Simulation summary

At the r2SCAN with HSE06 band edges level, Mg on the Cd site in monoclinic Mg5CdS6 (space group C2/m) (growth conditions giving the lowest defect formation energy) (remark: Its formation energy is below zero at every Fermi level, so either the crystal takes up this defect in bulk, or a competing phase that would limit it isn't listed) shows a formation energy with Fermi level at valence band top (charge +2) of 0.03 eV and a formation energy with Fermi level at valence band top (charge 0) of -0.32 eV.
According to r2SCAN, the (011) surface of Cu7Ag (space group Pmmm) (ending in Cu over Cu and Ag) has a work function of 4.46 eV.
At the HSE06 level, the trigonal ordered GaSe0.5S0.5(0001) surface (space group P-3m1) (top layer Se, then Ga, from the bulk band edges) shows an electron affinity of 3.57 eV.
According to r2SCAN, the (110) surface of LaRh3B (space group Pm-3m) (ending in half a plane of Rh over LaRhB) has a work function of 3.64 eV.
At the r2SCAN+rVV10 with HSE06 band edges level, a Co-on-Zn substitution in tetragonal CuZn2AlTe4 (space group I-42m) shows a unpaired electrons (charge 0) of 3 and a unpaired electrons (charge -1) of 2.
At the r2SCAN+rVV10 with HSE06 band edges level, an Al-on-Mg substitution in cubic ordered Mg0.75Hg0.25Te (space group P-43m) shows a transition level above valence band (+1/0) of 1.96 eV and a transition level below conduction band (+1/0) of 0.02 eV.
According to r2SCAN with HSE06 band edges, S vacancy in SrLa2S2F4 (space group I4/mmm) (remark: further charges may be stable) has a unpaired electrons (charge +2) of 0.00 and a unpaired electrons (charge +1) of 1.
At the r2SCAN+rVV10 level, Zr3IBr7 (space group P3m1) shows a layer thickness between outermost nuclei of 4.00 Å, a layer strain when freed of 0.0 %, a layer spacing in the crystal of 6.91 Å and a shortest contact between layers of 3.69 Å.